DFT results

Crystal & System & Theory & Remark & Lower limit of log10 of the uptake rate on Mo(110) over that on SiO2 (250 °C) & Lower limit of log10 of the uptake rate on Mo(110) over that on SiO2 (400 °C) & Lower limit of log10 of the uptake rate on Mo(110) over that on SiO2 (550 °C) & Upper limit of log10 of the uptake rate on Mo(110) over that on SiO2 (250 °C) & Upper limit of log10 of the uptake rate on Mo(110) over that on SiO2 (400 °C) & Upper limit of log10 of the uptake rate on Mo(110) over that on SiO2 (550 °C) \\
\hline
clean Mo(110) compared with amorphous SiO$_2$ with an OH density of 4.1 nm⁻² & initial uptake of MoCl5 after the inhibitor butanal (100 Pa; a layer with a one-molecule gap in each cell wherever it stays), precursor at 10 Pa & transition-state theory on rev-vdW-DF2//r2SCAN+rVV10 (no better than guessing on published processes) & this method missed its lab check on sticking probabilities; first steps on ideal surfaces, not a film's selectivity; one patch of a glass that a learned potential made; the limits are for a further step that takes 1 s or no time; the slab has a lower form; this approach missed its lab check on selectivity; uptake on Mo(110) is rough; uptake on SiO2 may be too low & -3.7 & -2.9 & -3.6 & 2.0 & 2.5 & 2.6 \\